Relaxed structures from a DFT study of these cases:
- an O dangling bond (backed by one Si) with added H near the interface of amorphous SiO2 on monolayer MoS2
- an O dangling bond (backed by one Si) near the interface of amorphous SiO2 on monolayer MoS2

They can include metastable forms and reference structures, such as a clean host or a free molecule. Learned potentials proposed many of the starting structures, and made any amorphous part.

A periodic cell (H7Mo16O86S32Si41, charge +1, net moment 2 μB), relaxed in r2SCAN+rVV10:
182
Lattice="12.6898 0 0 0 10.9897 0 0 0 22.2049" pbc="T T T"
S 0.576 0.047 1.188
S 3.776 0.044 1.174
S 6.951 0.041 1.216
S 10.106 0.037 1.224
S 2.179 2.786 1.19
S 5.367 2.784 1.204
S 8.534 2.784 1.232
S 11.693 2.785 1.218
S 0.589 5.521 1.196
S 3.777 5.517 1.186
S 6.95 5.522 1.232
S 2.162 8.277 1.16
S 5.374 8.28 1.191
S 8.536 8.29 1.238
S 11.671 8.273 1.212
S 10.13 5.519 1.26
Mo 3.768 1.869 2.74
Mo 2.187 4.617 2.745
Mo 0.591 7.364 2.732
Mo 3.772 7.358 2.724
Mo 2.177 10.114 2.711
Mo 5.348 10.114 2.746
Mo 0.599 1.868 2.755
Mo 6.941 1.867 2.774
Mo 10.117 1.864 2.783
Mo 5.351 4.612 2.761
Mo 8.536 4.61 2.792
Mo 11.712 4.61 2.783
Mo 6.947 7.365 2.767
Mo 10.109 7.357 2.788
Mo 8.524 10.113 2.785
Mo 11.703 10.106 2.76
S 0.612 0.029 4.297
S 3.752 0.036 4.283
S 6.92 0.033 4.323
S 10.122 0.028 4.326
S 2.191 2.785 4.301
S 5.341 2.781 4.313
S 8.528 2.774 4.338
S 11.718 2.781 4.319
S 0.617 5.543 4.309
S 3.764 5.542 4.298
S 6.931 5.532 4.325
S 10.125 5.525 4.348
S 2.187 8.286 4.268
S 5.339 8.278 4.292
S 8.519 8.277 4.34
S 11.717 8.277 4.316
H 4.848 8.951 6.813
O 11.264 1.417 7.037
O 4.75 9.815 7.224
H 10.869 0.607 7.379
O 11.081 3.967 7.73
H 12.117 6.874 7.824
H 10.286 8.329 7.802
O 9.735 9.13 7.804
O 11.189 6.648 7.946
O 0.732 2.712 7.987
Si 11.787 2.55 8.072
O 7.256 9.853 8.11
Si 5.705 10.119 8.502
Si 10.931 5.234 8.744
Si 8.482 9.073 8.834
O 5.406 0.656 8.921
O 3.18 2.09 8.951
O 8.107 7.546 9.202
Si 1.624 2.281 9.29
O 9.416 5.281 9.288
O 5.547 3.172 9.537
O 11.44 2.148 9.62
O 6.713 5.401 9.587
Si 4.633 1.858 9.655
O 5.411 9.138 9.75
O 0.981 0.859 9.812
O 12.075 5.053 9.868
Si 8.136 6.096 9.885
O 8.789 9.814 10.233
Si 5.622 4.532 10.403
O 4.169 5.22 10.389
Si 12.198 1.009 10.508
O 1.387 3.396 10.461
O 1.72 6 10.537
O 11.248 10.691 10.516
Si 0.666 4.805 10.817
O 3.624 7.705 10.949
Si 4.562 8.979 11.105
Si 3.181 6.197 11.197
Si 9.754 10.673 11.17
O 9.195 1.214 11.262
O 4.449 1.662 11.252
O 3.575 10.239 11.328
O 8.232 6.053 11.499
O 12.499 1.44 12.044
O 5.963 4.354 11.985
O 10.67 5.946 12.092
Si 3.813 0.561 12.25
O 9.233 3.645 12.319
O 0.276 4.933 12.4
O 5.593 8.857 12.36
O 7.064 2.123 12.549
Si 8.691 2.126 12.509
Si 9.248 5.272 12.473
O 0.823 10.052 12.615
O 9.778 10.058 12.675
O 2.411 1.141 12.797
O 3.145 5.907 12.8
O 12.639 7.571 12.853
Si 0.88 0.652 12.974
Si 11.993 6.096 13.006
Si 6.147 3.296 13.189
O 4.845 0.123 13.423
Si 0.771 8.754 13.578
Si 5.848 9.849 13.627
O 7.38 10.328 13.725
O 2.287 8.208 13.839
O 9.16 1.317 13.856
O 4.741 2.812 13.851
Si 8.945 10.684 13.935
O 8.967 5.625 14.016
Si 2.825 6.709 14.171
O 0.431 0.871 14.504
O 6.981 3.903 14.454
O 11.52 5.96 14.551
O 5.506 9.086 15.001
O 0.111 9.272 14.985
O 1.646 5.995 15.053
O 4.191 6.789 15.052
Si 10.02 6.027 15.17
O 9.504 10.074 15.312
Si 4.161 2.869 15.37
O 2.9 3.844 15.409
O 9.487 7.464 15.679
Si 0.339 10.735 15.666
O 3.699 1.412 15.889
Si 4.862 7.954 15.947
Si 6.871 3.69 16.056
Si 1.869 4.825 16.155
O 5.298 3.458 16.376
O 10.026 4.952 16.378
Si 9.396 8.895 16.411
O 7.703 2.372 16.542
O 1.738 10.715 16.47
O 0.583 3.941 16.643
O 11.874 0.213 16.659
O 7.474 4.937 16.91
O 3.723 8.639 16.88
O 6.027 7.421 16.961
Si 2.76 0.822 17.064
O 7.988 9.134 17.216
O 10.659 8.906 17.422
O 2.494 5.478 17.513
Si 8.963 4.919 17.594
O 9.703 1.128 17.733
O 1.959 2.012 17.809
Si 11.258 0.834 18.007
Si 8.467 2.127 17.963
Si 0.705 3.031 18.005
Si 6.764 8.415 18.029
O 3.676 0.039 18.138
Si 3.929 9.435 18.278
O 12.063 2.197 18.373
O 9.058 3.562 18.471
O 9.306 6.198 18.499
O 5.537 9.326 18.637
H 6.862 0.86 18.904
Si 11.252 9.093 18.917
O 7.452 1.592 19.106
Si 2.211 5.239 19.105
O 0.082 8.524 19.061
O 1.093 4.048 19.212
O 11.339 10.701 19.192
O 7.48 7.792 19.343
O 2.841 8.845 19.329
H 4.152 4.199 19.457
Si 8.965 7.224 19.695
O 1.652 6.561 19.832
O 3.587 4.854 19.875
Si 1.46 8.166 19.885
O 10.163 8.318 19.871
O 8.86 6.444 21.109
H 8.12 5.832 21.184
O 1.113 8.703 21.392

A periodic cell (H7Mo16O86S32Si41, charge -1), relaxed in r2SCAN+rVV10:
182
Lattice="12.6898 0 0 0 10.9897 0 0 0 22.2049" pbc="T T T"
S 2.513 2.71 1.299
S 5.694 2.716 1.316
S 8.863 2.714 1.323
S 12.033 2.707 1.306
S 0.932 5.456 1.302
S 4.105 5.458 1.32
S 10.453 5.455 1.332
S 2.523 8.188 1.294
S 5.691 8.198 1.325
S 8.863 8.216 1.337
S 12.026 8.191 1.299
S 0.926 10.943 1.285
S 4.104 10.947 1.293
S 10.442 10.948 1.308
S 7.278 10.955 1.318
S 7.269 5.451 1.351
Mo 2.512 10.026 2.842
Mo 0.932 1.785 2.857
Mo 4.1 1.792 2.854
Mo 7.277 1.795 2.877
Mo 10.452 1.79 2.872
Mo 2.516 4.538 2.866
Mo 5.682 4.537 2.889
Mo 8.868 4.536 2.891
Mo 12.042 4.539 2.87
Mo 0.933 7.29 2.854
Mo 4.096 7.286 2.883
Mo 7.281 7.292 2.891
Mo 10.45 7.291 2.884
Mo 5.686 10.042 2.867
Mo 8.86 10.039 2.882
Mo 12.037 10.027 2.851
S 2.514 2.7 4.415
S 5.678 2.698 4.431
S 8.869 2.699 4.438
S 12.046 2.707 4.415
S 0.934 5.46 4.421
S 4.09 5.452 4.436
S 7.275 5.453 4.444
S 10.463 5.455 4.437
S 2.507 8.211 4.42
S 5.684 8.212 4.43
S 8.866 8.21 4.446
S 12.045 8.206 4.423
S 0.932 10.943 4.408
S 10.458 10.943 4.416
S 4.085 10.957 4.402
S 7.267 10.955 4.434
H 5.041 9.036 6.611
H 11.204 6.457 6.834
O 11.056 1.393 7.101
O 4.701 9.667 7.257
H 10.813 0.515 7.409
O 10.927 3.947 7.71
O 10.95 6.602 7.754
H 10.242 8.377 7.804
O 9.714 9.189 7.884
O 0.586 2.701 7.951
Si 11.641 2.54 8.063
O 7.213 9.912 8.125
Si 5.643 10.121 8.48
Si 10.775 5.253 8.661
O 5.26 0.663 8.835
Si 8.417 9.101 8.846
O 3.058 2.144 8.934
O 8.011 7.567 9.17
Si 1.497 2.331 9.253
O 9.294 5.283 9.316
O 5.452 3.168 9.51
Si 4.518 1.862 9.6
O 11.339 2.21 9.645
O 6.575 5.434 9.558
O 0.882 0.914 9.827
O 11.939 5.176 9.783
O 5.403 9.226 9.804
Si 8.007 6.119 9.857
O 8.702 9.799 10.277
O 1.241 3.481 10.388
Si 5.495 4.538 10.36
O 4.018 5.178 10.352
Si 12.097 1.066 10.515
O 1.604 6.073 10.499
O 11.154 10.741 10.515
Si 0.521 4.894 10.733
O 3.6 7.686 10.854
Si 3.074 6.212 11.146
Si 4.487 8.981 11.093
O 9.082 1.238 11.241
O 4.356 1.625 11.197
Si 9.665 10.702 11.172
O 3.456 10.206 11.329
O 8.076 6.09 11.477
O 5.835 4.377 11.946
O 10.52 6.009 12.049
O 12.396 1.493 12.053
Si 3.71 0.551 12.214
O 9.109 3.684 12.273
O 0.126 5 12.321
Si 9.111 5.313 12.436
O 5.47 8.832 12.38
O 6.944 2.155 12.499
Si 8.57 2.164 12.473
O 0.709 10.094 12.58
O 2.317 1.164 12.749
O 9.715 10.119 12.689
O 3.042 5.951 12.754
O 12.504 7.628 12.809
Si 0.787 0.688 12.957
Si 11.852 6.154 12.953
Si 6.022 3.319 13.148
O 4.735 0.123 13.399
Si 0.656 8.793 13.54
Si 5.754 9.86 13.608
O 7.276 10.377 13.627
O 9.033 1.373 13.83
O 4.62 2.825 13.804
O 2.171 8.24 13.776
Si 8.827 10.738 13.916
O 8.836 5.652 13.98
Si 2.723 6.75 14.132
O 6.859 3.925 14.408
O 0.369 0.901 14.491
O 11.385 6.012 14.498
O 1.546 6.037 15.011
O 4.096 6.851 14.996
O 5.486 9.105 14.997
O 0.012 9.308 14.951
Si 9.887 6.08 15.131
Si 4.036 2.893 15.328
O 9.32 10.131 15.308
O 2.808 3.907 15.357
O 9.338 7.519 15.61
Si 0.232 10.764 15.653
O 3.543 1.444 15.83
Si 4.772 7.992 15.928
Si 6.758 3.706 16.015
Si 1.768 4.87 16.127
O 5.189 3.455 16.328
O 9.904 5.007 16.337
Si 9.239 8.931 16.393
O 7.603 2.396 16.489
O 1.608 10.749 16.486
O 11.728 0.253 16.585
O 0.485 3.964 16.578
O 3.631 8.721 16.803
O 7.355 4.96 16.854
Si 2.648 0.86 17.05
O 5.898 7.422 16.963
O 7.836 9.142 17.205
O 10.514 8.955 17.361
O 2.379 5.512 17.482
Si 8.839 4.963 17.556
O 9.587 1.16 17.695
O 1.863 2.066 17.784
Si 8.356 2.16 17.922
Si 11.144 0.855 17.963
Si 0.593 3.074 17.962
Si 6.629 8.417 18.046
O 3.603 0.087 18.087
Si 3.791 9.465 18.25
O 11.954 2.223 18.299
O 8.945 3.599 18.415
O 9.164 6.248 18.445
O 5.404 9.334 18.622
Si 11.164 9.104 18.85
H 6.789 0.863 18.908
O 12.657 8.522 18.858
O 7.327 1.645 19.056
Si 2.049 5.324 19.091
O 11.233 10.722 19.129
O 0.944 4.104 19.155
O 2.684 8.876 19.226
O 7.364 7.805 19.352
H 3.841 4.092 19.62
Si 8.866 7.248 19.688
O 1.483 6.642 19.761
O 10.055 8.35 19.797
O 3.409 4.91 19.874
Si 1.269 8.274 19.901
O 8.848 6.447 21.08
O 0.982 8.834 21.316
H 8.047 5.991 21.358

A periodic cell (H7Mo16O86S32Si41, charge +1), relaxed in HSE06+D3(BJ):
182
Lattice="12.6898 0 0 0 10.9897 0 0 0 22.2049" pbc="T T T"
S 0.297 0.125 0.93
S 3.526 0.119 0.904
S 6.712 0.103 0.95
S 1.914 2.843 0.937
S 5.122 2.838 0.937
S 3.521 5.548 0.908
S 5.147 8.345 0.901
S 9.851 0.102 0.976
S 8.291 2.847 0.982
S 11.427 2.85 0.986
S 0.304 5.549 0.957
S 6.712 5.572 0.976
S 8.293 8.35 0.985
S 11.393 8.332 0.96
S 1.852 8.358 0.974
S 9.907 5.551 1.051
Mo 3.539 7.406 2.392
Mo 1.917 10.216 2.431
Mo 0.334 1.926 2.493
Mo 3.521 1.93 2.46
Mo 6.691 1.927 2.497
Mo 9.86 1.922 2.528
Mo 1.931 4.676 2.47
Mo 5.097 4.667 2.472
Mo 8.286 4.664 2.536
Mo 0.293 7.4 2.464
Mo 6.693 7.427 2.482
Mo 9.855 7.415 2.532
Mo 5.097 10.173 2.452
Mo 8.272 10.169 2.515
Mo 11.442 10.167 2.498
Mo 11.463 4.653 2.561
S 1.94 8.342 3.918
S 0.354 0.092 4.019
S 3.51 0.099 3.987
S 6.66 0.089 4.026
S 1.942 2.844 4.01
S 5.089 2.844 4.015
S 0.376 5.596 4.045
S 3.517 5.614 3.984
S 6.667 5.595 4.03
S 5.074 8.336 3.975
S 11.452 8.338 4.044
S 9.863 0.082 4.054
S 8.264 2.828 4.064
S 11.46 2.816 4.07
S 9.864 5.584 4.092
S 8.253 8.335 4.053
H 5.032 9.08 6.706
O 11.36 1.452 7.064
O 4.867 9.875 7.213
H 10.909 0.659 7.358
O 11.161 3.967 7.838
H 12.164 6.827 7.753
H 10.32 8.276 7.888
O 9.77 9.073 7.898
O 11.254 6.641 7.99
Si 11.868 2.545 8.138
O 0.81 2.708 8.061
O 7.313 9.839 8.235
Si 5.751 10.117 8.547
Si 11.018 5.25 8.822
Si 8.538 9.056 8.944
O 5.455 0.638 9.017
O 3.257 2.107 9.039
Si 1.698 2.285 9.361
O 9.515 5.313 9.393
O 8.143 7.546 9.358
O 11.524 2.114 9.681
O 5.636 3.137 9.671
O 6.816 5.35 9.708
O 5.365 9.111 9.748
Si 4.695 1.843 9.752
O 1.071 0.86 9.89
O 12.175 5.103 9.937
Si 8.218 6.084 10
O 8.881 9.821 10.321
O 1.45 3.403 10.524
Si 5.726 4.494 10.532
O 4.28 5.19 10.529
Si 12.29 0.998 10.585
O 1.842 5.995 10.624
O 11.337 10.685 10.629
Si 0.76 4.822 10.877
O 3.767 7.662 11.148
Si 4.657 8.972 11.177
O 4.486 1.629 11.342
Si 3.286 6.162 11.323
Si 9.841 10.664 11.268
O 9.285 1.203 11.383
O 3.643 10.196 11.455
O 8.31 6.021 11.613
O 12.606 1.421 12.122
O 6.067 4.314 12.115
O 10.743 5.911 12.184
Si 3.886 0.529 12.351
O 5.78 8.932 12.357
O 9.319 3.622 12.459
O 0.367 4.943 12.458
Si 8.789 2.101 12.637
Si 9.327 5.248 12.583
O 7.165 2.095 12.696
O 0.898 10.024 12.735
O 9.847 10.033 12.767
O 2.494 1.091 12.936
O 3.196 5.846 12.918
O 12.671 7.568 12.964
Si 0.954 0.626 13.074
Si 12.069 6.073 13.08
Si 6.252 3.271 13.326
O 4.955 0.123 13.502
Si 0.826 8.727 13.691
Si 5.96 9.853 13.684
O 7.485 10.306 13.903
O 9.272 1.284 13.972
O 4.845 2.803 13.992
O 2.321 8.142 13.958
Si 9.057 10.655 14.05
O 9.053 5.633 14.118
Si 2.874 6.652 14.278
O 0.47 0.853 14.594
O 7.086 3.869 14.594
O 11.621 5.89 14.625
O 5.529 9.043 15.002
O 4.244 6.746 15.148
O 0.187 9.259 15.101
O 1.718 5.927 15.174
Si 10.134 5.992 15.255
O 9.668 10.038 15.406
Si 4.273 2.845 15.508
O 2.999 3.798 15.57
O 9.67 7.441 15.783
Si 0.414 10.727 15.761
O 3.826 1.387 16.031
Si 4.931 7.934 15.988
Si 6.977 3.658 16.193
Si 1.948 4.775 16.281
O 10.121 4.902 16.446
O 5.407 3.433 16.515
Si 9.558 8.866 16.509
O 1.831 10.715 16.533
O 7.808 2.349 16.7
O 11.983 0.195 16.798
O 0.674 3.888 16.788
O 7.58 4.909 17.036
O 6.129 7.432 16.974
O 3.81 8.609 16.954
Si 2.852 0.793 17.167
O 8.122 9.11 17.263
O 2.554 5.457 17.634
O 10.798 8.866 17.567
Si 9.084 4.899 17.677
O 9.811 1.105 17.892
O 2.057 1.967 17.934
Si 6.867 8.414 18.041
Si 11.362 0.796 18.149
Si 8.591 2.126 18.111
Si 0.808 2.978 18.144
Si 4.028 9.396 18.346
O 3.732 10.976 18.252
O 12.176 2.146 18.535
O 9.443 6.213 18.522
O 9.203 3.563 18.576
O 5.637 9.311 18.671
H 7.014 0.879 19.117
Si 11.344 9.046 19.083
Si 2.326 5.173 19.217
O 7.591 1.625 19.28
O 1.214 3.99 19.349
O 11.445 10.653 19.327
O 7.556 7.782 19.353
O 0.177 8.497 19.405
O 2.939 8.784 19.408
H 4.317 4.206 19.474
Si 9.018 7.189 19.725
O 3.729 4.807 19.933
O 1.764 6.486 19.977
Si 1.621 8.077 20.015
O 10.226 8.26 19.983
O 8.761 6.324 21.051
H 7.859 6.014 21.17
O 1.638 8.544 21.635

A periodic cell (H7Mo16O86S32Si41, charge -1), relaxed in HSE06+D3(BJ):
182
Lattice="12.6898 0 0 0 10.9897 0 0 0 22.2049" pbc="T T T"
S 0.936 0.001 1.273
S 4.113 0.006 1.283
S 7.286 0.014 1.308
S 10.449 0.007 1.296
S 2.522 2.759 1.289
S 5.703 2.766 1.308
S 8.872 2.764 1.314
S 12.041 2.757 1.296
S 0.94 5.503 1.293
S 4.114 5.507 1.313
S 7.276 5.499 1.347
S 10.463 5.503 1.324
S 2.536 8.234 1.288
S 5.699 8.246 1.317
S 12.034 8.238 1.288
S 8.872 8.264 1.327
Mo 0.94 1.832 2.826
Mo 4.108 1.841 2.824
Mo 7.286 1.844 2.848
Mo 10.46 1.839 2.841
Mo 2.524 4.587 2.837
Mo 12.052 4.587 2.842
Mo 0.942 7.338 2.824
Mo 2.521 10.074 2.812
Mo 5.694 10.091 2.837
Mo 12.046 10.075 2.818
Mo 5.689 4.585 2.862
Mo 8.877 4.585 2.864
Mo 4.105 7.334 2.856
Mo 7.29 7.341 2.863
Mo 10.46 7.341 2.854
Mo 8.869 10.087 2.851
S 0.941 0 4.356
S 4.092 0.017 4.351
S 7.277 0.013 4.383
S 10.468 0.001 4.364
S 2.521 2.747 4.365
S 5.686 2.744 4.383
S 8.878 2.746 4.388
S 12.055 2.752 4.364
S 0.943 5.509 4.372
S 4.096 5.499 4.389
S 7.284 5.502 4.397
S 10.474 5.505 4.389
S 2.514 8.26 4.37
S 5.693 8.262 4.38
S 8.876 8.26 4.395
S 12.055 8.257 4.371
H 5.071 9.107 6.529
H 11.097 6.403 6.785
O 11.029 1.416 7.08
O 4.717 9.723 7.176
H 10.848 0.516 7.353
O 10.921 3.943 7.726
O 10.951 6.583 7.72
H 10.195 8.316 7.798
O 0.577 2.683 7.939
O 9.673 9.129 7.875
Si 11.634 2.534 8.058
O 7.189 9.894 8.138
Si 5.614 10.122 8.446
Si 10.774 5.258 8.657
O 5.245 0.657 8.839
O 3.047 2.142 8.941
Si 8.392 9.082 8.854
Si 1.484 2.324 9.243
O 7.975 7.562 9.217
O 9.297 5.299 9.316
O 5.438 3.153 9.535
Si 4.503 1.85 9.608
O 11.341 2.188 9.635
O 6.587 5.396 9.581
O 5.301 9.186 9.72
O 0.878 0.905 9.813
O 11.943 5.205 9.772
Si 8.004 6.105 9.878
O 8.703 9.809 10.261
O 1.214 3.477 10.367
Si 5.499 4.518 10.388
O 4.035 5.177 10.381
Si 12.1 1.052 10.51
O 1.62 6.056 10.501
O 11.15 10.736 10.521
Si 0.518 4.897 10.721
O 3.599 7.667 10.927
Si 4.48 8.974 11.071
O 9.08 1.233 11.249
O 4.34 1.6 11.199
Si 3.076 6.19 11.176
Si 9.659 10.699 11.167
O 3.448 10.188 11.335
O 8.077 6.06 11.495
O 12.412 1.468 12.044
O 5.832 4.352 11.972
O 10.514 6 12.056
Si 3.704 0.528 12.219
O 9.128 3.67 12.295
O 0.119 5.002 12.304
O 5.535 8.876 12.301
O 6.963 2.155 12.533
Si 8.585 2.155 12.489
Si 9.117 5.296 12.453
O 0.719 10.069 12.596
O 9.698 10.102 12.676
O 2.318 1.135 12.765
O 3.016 5.908 12.776
O 12.484 7.623 12.822
Si 0.787 0.664 12.961
Si 11.847 6.145 12.951
Si 6.037 3.311 13.183
O 4.733 0.101 13.395
Si 0.652 8.772 13.556
Si 5.771 9.853 13.576
O 7.28 10.389 13.646
O 9.06 1.355 13.833
O 4.645 2.81 13.846
O 2.15 8.191 13.796
Si 8.836 10.726 13.913
O 8.848 5.637 13.994
Si 2.711 6.708 14.152
O 6.871 3.924 14.437
O 0.351 0.884 14.486
O 11.392 5.987 14.495
O 5.49 9.049 14.929
O 1.555 5.993 15.05
O 4.093 6.819 14.993
O 0.022 9.298 14.963
Si 9.903 6.064 15.139
O 9.336 10.105 15.294
Si 4.068 2.879 15.369
O 2.834 3.88 15.403
O 9.365 7.503 15.613
Si 0.248 10.754 15.654
O 3.592 1.433 15.881
Si 4.785 7.969 15.896
Si 6.783 3.697 16.041
Si 1.787 4.835 16.167
O 9.926 5 16.347
O 5.219 3.45 16.361
Si 9.25 8.916 16.386
O 7.624 2.384 16.506
O 1.638 10.749 16.456
O 11.764 0.236 16.609
O 0.511 3.923 16.618
O 3.661 8.716 16.77
O 7.388 4.942 16.883
O 5.913 7.405 16.928
Si 2.67 0.833 17.069
O 7.839 9.123 17.179
O 10.509 8.948 17.367
O 2.387 5.481 17.521
Si 8.874 4.94 17.573
O 9.616 1.144 17.694
O 1.879 2.022 17.817
Si 8.388 2.14 17.929
Si 11.166 0.831 17.979
Si 0.619 3.036 17.999
Si 6.64 8.39 18.018
O 3.601 0.04 18.107
Si 3.802 9.419 18.235
O 11.978 2.19 18.332
O 8.984 3.573 18.42
O 9.204 6.206 18.48
O 5.412 9.289 18.609
H 6.832 0.843 18.924
O 12.655 8.497 18.856
Si 11.168 9.083 18.852
O 7.37 1.622 19.069
Si 2.05 5.301 19.125
O 11.238 10.696 19.139
O 0.972 4.061 19.192
O 2.693 8.8 19.185
O 7.382 7.774 19.314
H 3.852 4.102 19.685
Si 8.877 7.23 19.69
O 1.451 6.611 19.775
O 10.06 8.332 19.798
O 3.411 4.917 19.919
Si 1.272 8.249 19.892
O 8.828 6.463 21.096
O 1.017 8.84 21.292
H 8.022 6.025 21.378

A periodic cell (H7Mo16O86S32Si41, net moment 1 μB), relaxed in HSE06+D3(BJ):
182
Lattice="12.6898 0 0 0 10.9897 0 0 0 22.2049" pbc="T T T"
S 0.534 0.08 1.123
S 3.747 0.072 1.108
S 6.925 0.069 1.149
S 2.141 2.811 1.13
S 5.337 2.811 1.141
S 0.549 5.538 1.142
S 3.742 5.538 1.129
S 2.116 8.301 1.103
S 5.347 8.305 1.131
S 10.072 0.068 1.159
S 8.506 2.816 1.168
S 11.658 2.816 1.16
S 6.921 5.55 1.176
S 10.107 5.542 1.203
S 8.506 8.32 1.179
S 11.63 8.298 1.15
Mo 3.738 7.383 2.644
Mo 2.14 10.14 2.624
Mo 0.563 1.893 2.679
Mo 3.736 1.894 2.659
Mo 6.912 1.896 2.692
Mo 10.085 1.893 2.706
Mo 2.153 4.641 2.67
Mo 5.319 4.637 2.684
Mo 8.507 4.637 2.717
Mo 11.679 4.635 2.716
Mo 0.555 7.389 2.653
Mo 6.916 7.394 2.693
Mo 10.079 7.386 2.715
Mo 5.32 10.142 2.662
Mo 8.495 10.141 2.707
Mo 11.665 10.136 2.681
S 0.579 0.052 4.2
S 3.717 0.06 4.179
S 6.89 0.063 4.225
S 10.089 0.057 4.235
S 2.157 2.806 4.206
S 5.309 2.804 4.216
S 8.494 2.801 4.245
S 11.683 2.801 4.234
S 0.585 5.57 4.22
S 3.731 5.568 4.204
S 6.9 5.559 4.232
S 2.151 8.314 4.168
S 5.304 8.309 4.196
S 8.488 8.309 4.247
S 11.684 8.307 4.223
S 10.092 5.553 4.26
H 5.044 9.186 6.546
O 11.256 1.412 7.056
O 4.803 9.888 7.153
H 11.885 6.634 7.253
H 10.878 0.585 7.361
O 11.082 3.947 7.767
O 11.133 6.609 7.846
H 10.268 8.298 7.812
O 9.732 9.104 7.857
O 0.733 2.693 7.995
Si 11.79 2.529 8.085
O 7.257 9.851 8.165
Si 5.692 10.126 8.475
Si 10.938 5.245 8.727
Si 8.48 9.068 8.876
O 5.397 0.645 8.964
O 3.186 2.107 8.987
Si 1.625 2.29 9.297
O 9.449 5.316 9.338
O 8.087 7.554 9.278
O 11.462 2.139 9.643
O 5.557 3.156 9.596
O 6.746 5.365 9.636
Si 4.631 1.85 9.688
O 5.309 9.116 9.675
O 1.002 0.868 9.838
O 12.096 5.126 9.846
Si 8.15 6.094 9.928
O 8.806 9.825 10.261
O 1.37 3.421 10.447
O 4.205 5.217 10.449
Si 12.222 1.011 10.532
Si 5.648 4.514 10.455
O 1.763 6.008 10.555
O 11.265 10.7 10.555
Si 0.674 4.841 10.796
O 3.675 7.685 11.062
Si 4.582 8.983 11.093
Si 3.206 6.181 11.25
Si 9.77 10.679 11.195
O 9.21 1.218 11.299
O 4.44 1.642 11.282
O 3.58 10.219 11.362
O 8.234 6.04 11.543
O 5.981 4.335 12.039
O 12.532 1.427 12.069
O 10.667 5.949 12.112
Si 3.822 0.539 12.278
O 5.696 8.928 12.278
O 9.257 3.642 12.363
O 0.277 4.958 12.377
Si 8.717 2.125 12.549
Si 9.259 5.267 12.507
O 7.095 2.124 12.606
O 0.845 10.036 12.66
O 9.79 10.059 12.696
O 2.429 1.113 12.845
O 3.13 5.865 12.844
O 12.617 7.583 12.89
Si 0.896 0.636 13.007
Si 11.995 6.098 13.011
Si 6.176 3.29 13.248
O 4.864 0.106 13.441
Si 0.775 8.74 13.62
Si 5.892 9.849 13.603
O 7.407 10.349 13.765
O 9.199 1.313 13.886
O 4.778 2.804 13.916
O 2.27 8.158 13.882
O 8.985 5.625 14.047
Si 8.975 10.684 13.963
Si 2.821 6.668 14.214
O 0.431 0.862 14.528
O 7.01 3.894 14.51
O 11.54 5.93 14.555
O 5.535 9.018 14.925
O 0.135 9.273 15.026
O 1.663 5.951 15.113
O 4.197 6.761 15.069
Si 10.051 6.018 15.19
O 9.538 10.062 15.327
Si 4.206 2.858 15.437
O 2.95 3.834 15.488
O 9.545 7.463 15.689
Si 0.362 10.737 15.698
Si 4.891 7.939 15.925
O 3.744 1.406 15.954
Si 6.915 3.674 16.111
Si 1.9 4.798 16.226
O 5.349 3.438 16.434
O 10.057 4.945 16.393
Si 9.434 8.886 16.429
O 1.768 10.729 16.48
O 7.752 2.361 16.591
O 11.908 0.212 16.699
O 0.626 3.898 16.705
O 3.774 8.659 16.846
O 6.058 7.413 16.934
O 7.519 4.92 16.956
Si 2.794 0.807 17.111
O 8.011 9.117 17.202
O 10.682 8.904 17.449
Si 9.014 4.91 17.623
O 2.503 5.463 17.579
O 9.745 1.114 17.785
O 2.001 1.985 17.874
Si 8.52 2.123 18.01
Si 6.791 8.394 18.014
Si 11.296 0.808 18.059
Si 0.747 2.999 18.073
O 3.696 0.001 18.172
Si 3.954 9.397 18.279
O 12.109 2.162 18.433
O 9.127 3.555 18.491
O 9.363 6.191 18.509
O 5.563 9.291 18.627
Si 11.288 9.058 18.948
H 6.956 0.845 19.009
O 0.11 8.488 19.082
O 7.506 1.615 19.159
Si 2.227 5.227 19.175
O 11.376 10.665 19.224
O 1.129 4.018 19.272
O 7.51 7.769 19.315
O 2.864 8.775 19.291
H 4.126 4.123 19.591
Si 8.984 7.202 19.708
O 3.608 4.853 19.93
O 1.656 6.542 19.886
Si 1.486 8.152 19.932
O 10.186 8.287 19.88
O 8.827 6.41 21.092
H 7.968 6.034 21.297
O 1.218 8.74 21.411
